Ta3Te2 (I4/mmm), sheet, 2 layers / rev-vdW-DF2 / DOS near E$_F$ (about ±0.2 eV): 0.481 states/eV per atom
tetragonal Pd$_3$CuIn$_2$ (110) (P4/mmm), d$_{slab}$ = 4.6 Å / HSE12s / DOS near E$_F$ (about ±0.2 eV): 0.391 states/eV per atom
monoclinic Ni$_7$Cu$_3$ (110) (C2/m), d$_{slab}$ = 10.1 Å / r²SCAN / DOS near E$_F$ (about ±0.2 eV): 0.889 states/eV per atom / spin polarization near the Fermi level: -61.86 % / largest local magnetic moment (spin contribution): 0.844 Bohr magnetons
hexagonal Mg$_2$RhAl$_3$ (10-10) (P6$_3$/mmc), d$_{slab}$ = 13.6 Å / PBEsol / DOS near E$_F$ (about ±0.2 eV): 0.415 states/eV per atom
rhombohedral Pt$_4$Ag (R-3m) / HSE06 / DOS near E$_F$ (about ±0.2 eV): 0.856 states/eV per atom
orthorhombic Ca$_3$Rh (010) (Pnma), d$_{slab}$ = 9.3 Å / PBEsol / DOS near E$_F$ (about ±0.2 eV): 0.435 states/eV per atom
NbPt2, (110) film, about 10 Å thick / PBEsol / DOS near E$_F$ (about ±0.2 eV): 0.614 states/eV per atom
tetragonal CaPt$_2$Ga$_2$ (100) (P4/nmm), d$_{slab}$ = 4.1 Å / r²SCAN (remark: doubtful) / DOS near E$_F$ (about ±0.2 eV): 0.275 states/eV per atom